Simulation summary

We ran r²SCAN on FeTi3N(110) surface (Cmcm, No. 63) (5.7 Å film) and found that its work function Φ is 2.99 eV.
We ran r²SCAN on AgKF2 (Pmma, No. 51) (remark: doubtful: the cell and its end members may not have kept one structure) and found that its mixing enthalpy with respect to P63/mmc AgF and P63/mmc KF is 39.45 meV per atom.
We ran MACE-MPA-0 (machine-learned potential) on Fe2Sb2SeS (P-1, No. 2) and found that its average volume per atom is 17.4 A^3/atom.
When CdBaOPo(11-20) surface (P63mc, No. 186) (8.9 Å film) is calculated with HSE06, the electron affinity is 2.57 eV.